{"formula": "Fe6CoNi2Pd3", "sg": "C2/m", "xc": "LDA", "remark": "doubtful: it includes the strain energy of another functional's geometry", "energy of mixing from Fe2NiPd and Fe2CoPd in the Cmmm structure [meV/atom]": -1.155}